Simulation summary

sapphire (Al2O3), Mg(Al), charge 0, spin 1/2, about C1 symmetry, nucleus: Mg with 6 O at 1.90 to 2.34 Å, part of the defect, 2.34 Å from the atom with the most spin
functional: HSE
remark: the isotropic part lacks core polarization
smallest-magnitude principal value of the ²⁵Mg hyperfine tensor: 1.62 MHz
intermediate-magnitude principal value of the ²⁵Mg hyperfine tensor: 2.81 MHz
²⁵Mg principal hyperfine coupling constant of largest magnitude: 2.81 MHz

MgO (space group Fm-3m), C on O's site, charge +3, spin 1/2, about Cs symmetry, nucleus: Mg with 5 O at 1.96 to 2.15 Å and 1 C at 2.19 Å, 2.19 Å from the atom with the most spin, mean of 2 alike
functional: HSE
remark: this charge is never the stable one; the isotropic part lacks core polarization
smallest-magnitude principal value of the ²⁵Mg hyperfine tensor: 0.63 MHz
intermediate-magnitude principal value of the ²⁵Mg hyperfine tensor: 0.85 MHz
²⁵Mg principal hyperfine coupling constant of largest magnitude: -1.12 MHz